crystal & space group & theory & ΔE$_f$ [eV per atom] & experimental value \\
\hline
thortveitite (scandium pyrosilicate) & C2/m & DFT (r2SCAN) & -3.44 & - \\
CrSi3 & P-1 & DFT (r2SCAN) & -0.11 & - \\
In$_2$MoO$_6$ & Pbcn & DFT (r2SCAN) & -1.92 & - \\
MnF3 & P212121 & r²SCAN+U+rVV10 & -2.69 & MnF3 (C2/c): formation enthalpy = -1071.1 kJ/mol (298 K) \\
indium orthovanadate-V & - & DFT (r2SCAN) & -2.23 & - \\
L10 TiGa & P4/mmm & DFT (r2SCAN) & -0.53 & - \\
Ba$_2$Al$_2$Se$_5$ & C2/c & r²SCAN+rVV10 & -1.69 & - \\
FeP$_3$N$_6$ & P6$_3$mc & r²SCAN+rVV10 & -0.38 & - \\
InZr2SiN5 & P21/m & DFT (r2SCAN) & -1.21 & - \\
LuCo & Pm$\bar{3}$m & DFT (r2SCAN) & -0.20 & - \\
Sr$_8$Co$_3$MnGa$_4$As$_4$O$_{12}$ & P$\bar{4}$2m & DFT (r2SCAN) & -2.06 & - \\
Mg$_2$CrAu & P4/mmm & DFT (r2SCAN) & -0.27 & - \\
Sr3LaScN4 & Cm & DFT (r2SCAN) & -1.03 & - \\
SiI$_4$ (silicon(IV) iodide) & Pbcn & DFT (r2SCAN) & -0.43 & SiI4 (Pa-3): formation enthalpy = -45.3 kcal/mol (298 K) \\
SnTeO$_4$ & C2/c & r²SCAN+rVV10 & -1.41 & - \\
CrRuSbO$_7$ & P2/c & r²SCAN+U+rVV10 & -1.53 & - \\
Fe2P-type dimanganese phosphide & - & DFT (r2SCAN) & -0.54 & - \\
SrCaScRuO$_6$ & P2$_1$ & DFT (r2SCAN) & -2.76 & - \\
Y5C3P & Cmcm & DFT (r2SCAN) & -0.73 & - \\
Mn$_2$PdBi$_2$ & P2/m & r²SCAN+rVV10 & -0.18 & - \\
Zr$_2$WN$_4$ & Cmmm & DFT (r2SCAN) & -1.26 & - \\
CaMg$_{12}$V$_5$O$_{18}$ & Cm & r²SCAN+U & -2.78 & - \\
MgPNS$_2$ & R$\bar{3}$ & r²SCAN+rVV10 & -0.81 & - \\
ZnScInSe$_4$ & C2/c & r²SCAN+rVV10 & -1.13 & - \\